ωB97M-V/SMD//B3LYP-D4 predicts that the first intermediate in the aqueous cleavage of the Al-O bond of Al(OH)F(H2O)-OAl(OH)2(H2O) (a cluster model of Al2O3) by H2O2 (keeping its O-O bond) (3 further explicit waters, etchant at 1 mol/L, a path on which the metal first binds the new group; at this point: with the bond whole and a new group other than water on the metal) has an Al–O(leaving group) Wiberg bond index of 0.36, an IAO net charge q(Al) of the central atom of 1.48 e and a net atomic charge of the leaving O from IAO population analysis of -0.90 e.

ωB97M-V/SMD//B3LYP-D4 predicts that the first transition state (TS1) in the aqueous reaction of F⁻ with Al(OH)F(H$_{2}$O)-OAl(OH)$_{2}$(H$_{2}$O) (Al$_{2}$O$_{3}$ model cluster, Al-O scission) (3 further explicit waters, etchant at 1 mol/L, a path on which the metal first binds the new group; at this point: Al-F forms and H transfer) has an Al–O(leaving group) Wiberg bond index of 0.43, an IAO net charge q(Al) of the central atom of 1.53 e, a net atomic charge of the leaving O from IAO population analysis of -0.92 e and an Al-F Wiberg bond order (forming bond) of 0.16.

ωB97M-V/SMD//B3LYP-D4 gives the first intermediate in the aqueous cleavage of the Al-O bond of [Al(OH)3-OSi(OH)3]⁻ (a cluster model of a silicate of Al) by H3PO4 (3 further explicit waters, etchant at 1 mol/L, a path on which the metal first binds the new group; at this point: with the bond whole and a new group other than water on the metal) an Al–O(leaving group) Wiberg bond index of 0.57, an IAO net charge q(Al) of the central atom of 1.52 e and a net atomic charge of the leaving O from IAO population analysis of -1.07 e.

ωB97M-V/SMD//B3LYP-D4 gives the fourth transition state in the aqueous cleavage of the Al-O bond of Al(OH)2(H2O)-OSi(OH)3 (a cluster model of a silicate of Al) by oxalic acid (3 further explicit waters, etchant at 1 mol/L, a path on which the metal first binds the new group; at this point: Al-O breaks) an Al–O(leaving group) Wiberg bond index of 0.07, an IAO net charge q(Al) of the central atom of 1.51 e and a net atomic charge of the leaving O from IAO population analysis of -0.91 e.

ωB97M-V/SMD//B3LYP-D4 predicts that the second intermediate in the aqueous cleavage of the Al-O bond of Al(OH)2(H2O)-OSi(OH)3 (a cluster model of a silicate of Al) by HO2⁻ (keeping its O-O bond) (3 further explicit waters, etchant at 1 mol/L, a path on which the metal first binds the new group; at this point: with the bond whole and a new group other than water on the metal) has an Al–O(leaving group) Wiberg bond index of 0.28, an IAO net charge q(Al) of the central atom of 1.46 e and a net atomic charge of the leaving O from IAO population analysis of -0.86 e.

ωB97M-V/SMD//B3LYP-D4 gives the aqueous species Al(OH)F(H$_{2}$O)–OAl(OH)$_{2}$(H$_{2}$O) (before any attack on the bond shown by the dash, its lowest tautomer has a proton moved) an Al–O(leaving group) Wiberg bond index of 0.42, an IAO net charge q(Al) of the central atom of 1.63 e, a net atomic charge of the leaving O from IAO population analysis of -0.90 e, a highest occupied orbital eigenvalue ε$_{H}$ of -11.064 eV and an E(LUMO) (may correspond to a diffuse state) of 0.418 eV.

ωB97M-V/SMD//B3LYP-D4 gives the intermediate formed during Al–O scission of the Al$_{2}$O$_{3}$ model cluster AlF$_{2}$(H$_{2}$O)-OAl(OH)$_{2}$(H$_{2}$O) by aqueous HF (3 further explicit waters, etchant at 1 mol/L, a path on which the metal first binds the new group; at this point: with the bond whole and a new group other than water on the metal) an Al–O(leaving group) Wiberg bond index of 0.47, an IAO net charge q(Al) of the central atom of 1.68 e and a net atomic charge of the leaving O from IAO population analysis of -0.93 e.

ωB97M-V/SMD//B3LYP-D4 gives the fourth transition state in the aqueous cleavage of the Al-O bond of Al(OH)2(H2O)-OSi(OH)3 (a cluster model of a silicate of Al) by two HF (3 further explicit waters, etchant at 1 mol/L, its parts already together, a path on which the metal first binds the new group; at this point: Al-O breaks) an Al–O(leaving group) Wiberg bond index of 0.13, an IAO net charge q(Al) of the central atom of 1.53 e and a net atomic charge of the leaving O from IAO population analysis of -0.88 e.

ωB97M-V/SMD//B3LYP-D4 predicts that the second intermediate in the aqueous cleavage of the Al-O bond of Al(OH)2(H2O)-OSi(OH)3 (a cluster model of a silicate of Al) by two HF (3 further explicit waters, etchant at 1 mol/L, its parts already together, a path on which the metal first binds the new group; at this point: with the bond whole and a new group other than water on the metal) has an Al–O(leaving group) Wiberg bond index of 0.47, an IAO net charge q(Al) of the central atom of 1.49 e and a net atomic charge of the leaving O from IAO population analysis of -1.08 e.

ωB97M-V/SMD//B3LYP-D4 gives the second intermediate in the aqueous cleavage of the Al-O bond of Al(OH)2(H2O)-OSi(OH)3 (a cluster model of a silicate of Al) by HF (3 further explicit waters, etchant at 1 mol/L, a path on which the metal first binds the new group; at this point: with the bond whole and a new group other than water on the metal) an Al–O(leaving group) Wiberg bond index of 0.34, an IAO net charge q(Al) of the central atom of 1.54 e, a net atomic charge of the leaving O from IAO population analysis of -0.87 e and a bond order (Wiberg) of the new Al–F linkage of 0.53.

ωB97M-V/SMD//B3LYP-D4 gives the first intermediate in the aqueous cleavage of the Al-O bond of Al(OH)2(H2O)-OSi(OH)3 (a cluster model of a silicate of Al) by HCl (3 further explicit waters, etchant at 1 mol/L, its parts already together, a path on which the metal first binds the new group; at this point: with the bond whole and a new group other than water on the metal) an Al–O(leaving group) Wiberg bond index of 0.59, an IAO net charge q(Al) of the central atom of 1.41 e, a net atomic charge of the leaving O from IAO population analysis of -1.07 e and a bond order (Wiberg) of the new Al–Cl linkage of 0.81.

ωB97M-V/SMD//B3LYP-D4 gives the Al$_{2}$O$_{3}$ model cluster Al(OH)F(H$_{2}$O)-OAl(OH)$_{2}$(H$_{2}$O) at the second transition state of its aluminum–oxygen bond scission by H$_{3}$PO$_{4}$ in aqueous medium (3 further explicit waters, etchant at 1 mol/L, a path on which the metal first binds the new group; at this point: Al-O breaks and H transfer) an Al–O(leaving group) Wiberg bond index of 0.14, an IAO net charge q(Al) of the central atom of 1.57 e and a net atomic charge of the leaving O from IAO population analysis of -0.89 e.